{"compound": "SnRuMg2", "space_group": "P63/mmc", "system": "(0001) surface plane, 8.6 Å film", "method": "r²SCAN+SOC", "remark": "doubtful: it includes the strain energy of another functional's geometry", "surface formation energy [J m-2]": 0.92}
{"compound": "Sc8As2Se5S", "space_group": "Immm", "method": "PBEsol", "formation energy from the elements [eV atom⁻¹]": -1.66}